First-principles data

We ran PET-OMat-S (machine-learned potential) on PbZn3S2Te2 in R3m (on the lattice of CdZn3S2Te2) (remark: without LO-TO splitting) and found that its top zone-centre optical mode is 317 cm⁻¹.